| formula | system | theory | remark | binding energy for Lu_{Hf}^× + Y_{Hf}^• → (Lu_{Hf}–Y_{Hf})^• (isolated defects minus complex) [eV] |
|---|---|---|---|---|
| monoclinic hafnium oxide | Y_{Hf}–Lu_{Hf} center | DFT-HSE06 | the host may rearrange around Lu_Hf–Y_Hf(+1); the host may rearrange around Y_Hf(+1) | 1.13 |